PdY3 (#62); a calculation of the electrons' pair interaction (RPA screening on LDA's bands); screened Coulomb repulsion μ 0.43